First-principles data

Within r2SCAN, Ge2NpRh2 in I4/mmm is found to have a N(E_F) including spin-orbit coupling of 0.47 per eV per atom.